Computed values

With LAK on r2SCAN geometries, we obtain for an O atom (bonded to 2 Ga and 1 Zn; 2.99 Å from the defect) at an O vacancy (charge 0; the missing O was bonded to 3 In and 1 Ga; nearest metals In at 1.6 Å, In at 2.2 Å, In at 2.5 Å, Ga at 2.6 Å and Zn at 3.4 Å) in InGaZnO₄ (amorphous, low density, 4.75 g/cm³) (remark: such values missed their lab check; a learned potential made the glass; the sign means little, as η is near 1) a ¹⁷O quadrupole coupling constant (C_Q) of 4.62 MHz.